orthorhombic As2Cl2K3Sb (Fmm2), 3 GPa by RPBE (remark: doubtful) -> density of states within about 0.2 eV of the Fermi level 0.165 states/eV per atom